With HSE06 on r2SCAN geometries, we obtain for a Zn atom (bonded to 4 O; 3.68 Å from the defect) at an O vacancy holding two H (charge +2; as one H on metal and a hydroxyl; the missing O was bonded to 2 In and 2 Zn; nearest metals In at 1.9 Å, In at 2.1 Å, Zn at 2.4 Å, Zn at 3.1 Å and Ga at 3.6 Å) in low-density non-crystalline InGaZnO₄ (mass density 5.53 g/cm³) (remark: such values missed their lab check; a learned potential made the glass) a zinc-67 quadrupolar coupling C_Q of 40.9 MHz.
Calculations on a Zn atom (bonded to 3 O; to 4 O without the defect; 2.63 Å from the defect) at an O vacancy (charge +2; the missing O was bonded to 4 Zn; nearest metals Zn at 2.4 Å, Zn at 2.5 Å, Zn at 2.6 Å, Zn at 2.6 Å and Zn at 3.3 Å) in amorphous In-Zn oxide (In:Zn = 1:3) with DFT-r2SCAN (remark: such values missed their lab check; a learned potential made the glass; includes a lasting rearrangement of the glass) yield a zinc-67 quadrupolar coupling C_Q of 50.6 MHz and a quadrupolar asymmetry parameter η_Q of 0.25.
With LAK on r2SCAN geometries, we obtain for a Zn atom (bonded to 5 O; 3.40 Å from the defect) at an O vacancy (charge +2; the missing O was bonded to 2 In and 1 Ga; nearest metals In at 2.3 Å, In at 2.3 Å, Ga at 2.4 Å, Zn at 2.6 Å and Zn at 3.4 Å) in In-Ga-Zn oxide (amorphous, 4:2:3 metal atomic ratio) (remark: such values missed their lab check; a learned potential made the glass) a zinc-67 quadrupolar coupling C_Q of 13.3 MHz.
With HSE06 on r2SCAN geometries, we obtain for a Zn atom (bonded to 3 O; to 4 O without the defect; 2.57 Å from the defect) at an O vacancy holding two H (charge 0; as two H on metals; the missing O was bonded to 1 In and 3 Zn; nearest metals Zn at 1.8 Å, In at 2.1 Å, Zn at 2.1 Å, Zn at 2.6 Å and Zn at 3.5 Å) in In-Ga-Zn oxide (amorphous, 1:1:2 metal atomic ratio) (remark: such values missed their lab check; a learned potential made the glass) a zinc-67 quadrupolar coupling C_Q of 49.2 MHz.
Calculations on a Zn atom (bonded to 4 O; 3.04 Å from the defect) at an O vacancy (charge +2; the missing O was bonded to 1 Ga and 2 Zn; nearest metals Ga at 1.9 Å, Zn at 2.9 Å, Ga at 2.9 Å, Zn at 3.0 Å and Zn at 3.1 Å) in amorphous Ga-Zn oxide (Ga:Zn = 2:1) with LAK on r2SCAN geometries (remark: such values missed their lab check; a learned potential made the glass) yield a zinc-67 quadrupolar coupling C_Q of 25.9 MHz.
With DFT-r2SCAN, we obtain for a Zn atom (bonded to 4 O; 3.73 Å from the defect) at an O vacancy holding one H (charge +1; as H on metal; the missing O was bonded to 4 Zn; nearest metals Zn at 1.7 Å, Zn at 2.1 Å, Zn at 2.8 Å, Zn at 3.2 Å and Zn at 3.6 Å) in amorphous Ga-Zn oxide (Ga:Zn = 1:5) (remark: such values missed their lab check; a learned potential made the glass; includes a lasting rearrangement of the glass) a zinc-67 quadrupolar coupling C_Q of 21.2 MHz and a quadrupolar asymmetry parameter η_Q of 0.61.
Calculations on a Zn atom (bonded to 5 O; 2.69 Å from the defect) at interstitial H (charge +1; as a hydroxyl; nearest metals In at 2.4 Å, In at 2.6 Å, Ga at 2.6 Å, Ga at 2.6 Å and Zn at 2.7 Å) in amorphous In-Ga-Zn oxide (In:Ga:Zn = 3:2:1) with DFT-r2SCAN (remark: such values missed their lab check; a learned potential made the glass) yield a zinc-67 quadrupolar coupling C_Q of 19.4 MHz and a quadrupolar asymmetry parameter η_Q of 0.60.
With r2SCAN with semicore states, we obtain for a Zn atom (bonded to 4 O at 1.87 to 2.03 Å) in In-Ga-Zn oxide (amorphous, 5:1:6 metal atomic ratio) (defect-free, melt-quenched sample 3) (remark: such values missed their lab check; a learned potential made the glass) a zinc-67 quadrupolar coupling C_Q of -20.7 MHz.
With HSE06 on r2SCAN geometries, we obtain for a Zn atom (bonded to 4 O at 1.93 to 2.03 Å) in In-Ga-Zn oxide (amorphous, 1:3:6 metal atomic ratio) (defect-free, melt-quenched sample 2) (remark: such values missed their lab check; a learned potential made the glass; the sign means little, as η is near 1) a zinc-67 quadrupolar coupling C_Q of -15.2 MHz.
Calculations on a Zn atom (bonded to 4 O; 3.24 Å from the defect) at an O vacancy (charge 0; the missing O was bonded to 1 Ga and 2 Zn; nearest metals Ga at 1.6 Å, Zn at 1.7 Å, Zn at 1.7 Å, Zn at 3.0 Å and Zn at 3.2 Å) in In-Ga-Zn oxide (amorphous, 5:1:3 metal atomic ratio) with DFT-r2SCAN (remark: such values missed their lab check; a learned potential made the glass) yield a zinc-67 quadrupolar coupling C_Q of 25.7 MHz and a quadrupolar asymmetry parameter η_Q of 0.49.
With r2SCAN with semicore states, we obtain for a Zn atom (bonded to 4 O at 1.89 to 2.06 Å) in amorphous In-Ga-Zn oxide (In:Ga:Zn = 4:1:1) (defect-free, quenched sample 3) (remark: such values missed their lab check; a learned potential made the glass) a zinc-67 quadrupolar coupling C_Q of -22.6 MHz.
Calculations on a Zn atom (bonded to 4 O; 3.33 Å from the defect) at an O vacancy (charge +2; the missing O was bonded to 2 In and 1 Zn; nearest metals Zn at 2.0 Å, In at 2.3 Å, In at 2.6 Å, Ga at 3.2 Å and Zn at 3.3 Å) in In-Ga-Zn oxide (amorphous, 3:1:2 metal atomic ratio) with LAK on r2SCAN geometries (remark: such values missed their lab check; a learned potential made the glass) yield a zinc-67 quadrupolar coupling C_Q of 25.4 MHz.
Calculations on a Zn atom (bonded to 4 O at 1.87 to 2.03 Å) in amorphous In-Ga-Zn oxide (In:Ga:Zn = 2:2:1) (defect-free, quenched sample 1) with LAK on r2SCAN geometries (remark: such values missed their lab check; a learned potential made the glass) yield a zinc-67 quadrupolar coupling C_Q of -29.2 MHz.
With DFT-r2SCAN, we obtain for a Zn atom (bonded to 4 O; 2.60 Å from the defect) at an O vacancy holding one H (charge +1; as H on metal; the missing O was bonded to 3 In and 1 Zn; nearest metals In at 2.0 Å, In at 2.3 Å, In at 2.5 Å, Zn at 2.6 Å and Zn at 2.6 Å) in In-Zn-O in the amorphous phase (In:Zn at. ratio 1:1) (remark: such values missed their lab check; a learned potential made the glass; the sign means little, as η is near 1) a zinc-67 quadrupolar coupling C_Q of -18.2 MHz and a quadrupolar asymmetry parameter η_Q of 0.97.
Calculations on a Zn atom (bonded to 4 O at 1.97 to 2.06 Å) in In-Ga-Zn oxide (amorphous, 1:1:4 metal atomic ratio) (defect-free, melt-quenched sample 2) with DFT-r2SCAN (remark: such values missed their lab check; a learned potential made the glass) yield a zinc-67 quadrupolar coupling C_Q of -18.0 MHz and a quadrupolar asymmetry parameter η_Q of 0.83.
Calculations on a Zn atom (neighbours O at 1.92, 1.92, 2.02 and 2.09 Å; nearest metal Zn at 2.98 Å; 2.65 Å from the defect) at interstitial H (charge +1; as a hydroxyl; nearest metals In at 2.6 Å, Zn at 2.7 Å, In at 2.7 Å, In at 2.7 Å and In at 2.8 Å) in In-Ga-Zn oxide (amorphous, 2:1:2 metal atomic ratio) with DFT-r2SCAN (remark: such values missed their lab check; a learned potential made the glass) yield a zinc-67 quadrupolar coupling C_Q of -26.5 MHz and a quadrupolar asymmetry parameter η_Q of 0.81.
Calculations on a Zn atom (bonded to 4 O; 3.68 Å from the defect) at interstitial H (charge -1; as a hydroxyl; nearest metals Zn at 2.3 Å, Zn at 2.4 Å, Zn at 2.5 Å, In at 2.8 Å and Zn at 3.0 Å) in amorphous In-Zn oxide (In:Zn = 1:2) with HSE06 on r2SCAN geometries (remark: such values missed their lab check; a learned potential made the glass; metals trap two of the electrons, and in HSE06 such forms are almost never as stable as charge +1) yield a zinc-67 quadrupolar coupling C_Q of 28.6 MHz.